## elementary step COOH* → CO2* + H* on O-covered Mo(110) with 10.7 preadsorbed O atoms per nm², supercell area of 1.12 nm²
optB88-vdW//rev-vdW-DF2 results
remark: the same calculation in rev-vdW-DF2 missed its lab check on clean surfaces' barriers; the layer rearranges into a lower form than its reference; the layer has a lower arrangement that the search missed; the barrier may be far too high, as the path may not begin at the reactant's lowest pose; the layer rearranges into a higher form than its reference, and a lower one may exist
reverse activation energy relative to the separately adsorbed products: 1.29 eV

## calcium-doped wurtzite Zn0.67Mg0.33O (4.17% of cation sites), no applied stress, one SQS realization with cell contents Zn30Mg16Ca2O48
LDA results
remark: not checked against measurements
a-axis lattice parameter: 3.228 Å
c-axis lattice parameter: 5.119 Å

## loss of Cl⁻ from GaCl2(PH3) on gas-phase electron attachment to leave neutral GaCl(PH3)
PBE0-D3(BJ)//ωB97X-D3(BJ) results
remark: not checked against measurements
thermochemical threshold at 0 K: -1.09 eV

## H atom in an interstitial position near the boundary between nitrided SiO2 and 4H-SiC polar faces, SiO2/Si-face 4H-SiC(0001) after nitridation, within the amorphous SiO2 layer 1.1 Å from interface 1, q = +2: bound to 1 C, q = -1: bound to 1 Si
HSE06 results
remark: one site in one model; one charge is only metastable; includes a wider rearrangement of the stack; this method missed its lab check
Fermi level above the 4H-SiC VBM at which charge states +2 and +1 have equal formation energy: -0.26 eV
ε(+2/+1) relative to the conduction band minimum of 4H-SiC, measured downward: 3.39 eV
E(+2/+1) − E_V, with E_V of amorphous SiO2: 2.29 eV
trap depth below the conduction band of amorphous SiO2, +2/+1 transition: 5.18 eV

## ligand exchange between [Ge(OH)5]⁻ and C2H2O4 yielding [Ge(C2O4)(OH)3(H2O)]⁻ and H2O in aqueous solution, ligand, in any protonation state: oxalate
ωB97M-V/SMD//B3LYP-D4 with 12 explicit outer waters plus a DLPNO-CCSD(T) correction found without them results
remark: not checked against measurements, and ωB97M-V/SMD's mean absolute error on binding constants is 1.8 log units
log K at 25 °C: 10.0

## gaseous RuCpH(CO)2, name: dicarbonyl(cyclopentadienyl)hydridoruthenium
ωB97X-D3(BJ) results
zero-point vibrational energy (ZPVE): 3.026 eV

## CHCHCHCHC adsorbate on Ru(0001)
rev-vdW-DF2 results
sum of net atomic Bader charges over the adsorbate: -0.90 e
ΔWF on adsorption, 1.02 nm² per adsorbate: -0.72 eV
highest harmonic vibrational frequency of the adsorbate: 3064 cm^-1

## decomposition of adsorbed CHCC(O)CHC to adsorbed CCHCO and adsorbed CHC on the Ir(211) surface
harmonic transition-state theory on r2SCAN+rVV10//rev-vdW-DF2 results
remark: the same calculation in rev-vdW-DF2 missed its lab check on barriers
200 °C forward rate constant, log10(k/s⁻¹): 3.0
300 °C forward rate constant, log10(k/s⁻¹): 4.8
400 °C forward rate constant, log10(k/s⁻¹): 6.1
common logarithm of the rate constant of the back reaction in s⁻¹ per site, at 300 °C and unit coverages: -3.8